Simulation summary

formula, space group, case, functional, remark, surface energy σ [J m-2], expt.
LiAsSe2(110), "C2/m, #12", 16.2 Å film, MACE-MPA-0 (machine-learned potential), -, 0.08, -
Al2Cu intermetallic, "Immm, #71", "(001) face, 4.1 Å film", PW91, doubtful: it includes the strain energy of another functional's geometry, 0.95, -
Mg2AsI(11-20), "R3m, #160", 11.2 Å film, PET-OMat-S (machine-learned potential), -, 0.26, -
Fe2CoNi intermetallic, "P4/mmm, #123", "(110) face, 8.1 Å film", AM05, doubtful: it includes the strain energy of another functional's geometry, 2.54, -
Pb5S4Se(100), "C2/m, #12", 18.5 Å film, PET-MAD-S 1.6 (machine-learned potential), -, 0.40, -
AgInSn intermetallic, "Amm2, #38", "(010) face, 8.7 Å film", DFT-r2SCAN, doubtful: it includes the strain energy of another functional's geometry, 0.53, -
cobalt tungsten phosphide CoWP, "Pnma, #62", "(001) face, 13.4 Å film", PET-OMat-S (machine-learned potential), -, 2.32, -
beta-moly disilicide(0001), "P6222, #180", 4.4 Å film, PET-MAD-S 1.6 (machine-learned potential), -, 2.03, -
AlBNP(010), "Cm, #8", 4.6 Å film, PET-OMat-S (machine-learned potential), -, 0.91, -
InGaAsBi, R3m, "(11-20) surface, 13.2 Å film", DFT-PBE, doubtful: it includes the strain energy of another functional's geometry, 0.38, -
B19 TiPt(001), -, 9.6 Å film, DFT-PBEsol, -, 2.00, -
copper indium aluminum oxide Cu2InAlO4, "C2/m, #12", "(010) face, 4.6 Å film", DFT-PBE, -, 0.91, -
t-zirconium oxide(100), -, 14.3 Å film, MACE-MPA-0 (machine-learned potential), -, 0.80, "ZrO2 (tetragonal, P42/nmc): mean surface energy = 0.9 J/m² (powder, nanostructure, surface enthalpy, nanocrystalline, area from XRD crystallite size, oxide melt solution calorimetry)"
ilmenite zinc tin trioxide(0001), -, 4.8 Å film, WC, doubtful: it includes the strain energy of another functional's geometry, 0.63, -
TaC, F-43m, "(110) surface, 15.3 Å film", DFT-PBE, doubtful: it includes the strain energy of another functional's geometry, 2.31, TaC (phase not stated): mean surface energy = 1.29 J/m² (1373 K)
lanthanum aluminum germanide(110), "I41md, #109", 7.6 Å film, SevenNet-0 (machine-learned potential), -, 0.77, -
VMn intermetallic, "Pm-3m, #221", "(110) face, 8.1 Å film", MACE-MPA-0 (machine-learned potential), -, 2.66, -
ZrWTe8, P422, "(100) surface, 19.8 Å film", PET-OMat-S (machine-learned potential), -, 0.06, -
magnesium zinc oxide MgZnO2, "Cmmm, #65", "(100) face, 7.8 Å film", DFT-r2SCAN, -, 3.17, -
barium strontium zirconium oxide BaSrZr2O6, "I-42m, #121", "(100) face, 5.9 Å film", rigid-ion Morse (force field), -, 1.78, -
lanthanum yttriate(010), "C2/m, #12", 7.6 Å film, DFT-PBE, doubtful: it includes the strain energy of another functional's geometry, 1.07, -
nickel trialuminide(11-20), "R-3m, #166", 5.7 Å film, DFT-PBE, -, 1.22, -
Mg2AsCl(11-20), "R3m, #160", 10.9 Å film, LAK, doubtful: it includes the strain energy of another functional's geometry, 0.11, -
BGaAlP3(010), "Imm2, #44", 5.4 Å film, DFT-r2SCAN, doubtful: it includes the strain energy of another functional's geometry, 1.07, -